Simulation summary

At the r2SCAN level, orthorhombic MnFe3B4 in Pmm2 shows an imaginary part of the interband dielectric function at 0.5 eV of 47, an imaginary part of the interband dielectric function at 0.75 eV of 34, an imaginary part of the interband dielectric function at 1 eV of 28, an imaginary part of the interband dielectric function at 1.25 eV of 22, an imaginary part of the interband dielectric function at 1.5 eV of 22 and an imaginary part of the interband dielectric function at 2 eV of 19.

According to r2SCAN, orthorhombic La5B4N9 in Pbcm has a ΔE_hull of 3 meV per atom, a cohesive energy (E_coh) of 6.43 eV/atom and a volumetric mass density of 6.01 g/cm^3. Measurements on La5B4N9 (orthorhombic) find a density of 6 g/cm³ (single crystal, X-ray density).

According to r2SCAN, Sc2Ag in Cmcm has a number of electrons in occupied 3d states per Sc atom of 1.9, a Sc 3d-band center vs. EF (occupied states) of -1.08 eV, a number of electrons in occupied 4d states per Ag atom of 9.7 and an Ag 4d-band center vs. EF (occupied states) of -5.31 eV.

At the r2SCAN+rVV10 level, trigonal TlAgPuCl6 in P-31c shows an ab-plane hole mass of 2.6 m_0 and a hole effective mass along the c axis of 2.9 m_0.